DFT results

W4Te3SSe4 (space group Pm); PET-OMAD-S (machine-learned potential) (remark: doubtful: it includes the strain energy of another functional's geometry); ΔE_mix vs. Pm WSSe and Pm WTeSe -3.172 meV/atom